r²SCAN+rVV10 run on amorphous Si3N4 with 4.3 NH2 and 4.3 NH per nm², carrying the product of N-H* + Mo(NMe2)4 → N-Mo(NMe2)3* + HNMe2, H2 adsorbed, simulation cell cross-section 1.16 nm² (remark: one patch of a glass that a learned potential made; the reference surface relaxed to a lower form; the slab has a lower form) finished: shortest distance from the molecule's H to the surface's Mo = 1.83 Å, elongation of the molecule's most stretched H-H bond on adsorption = 16 %, net Bader charge of the adsorbed molecule = -0.13 e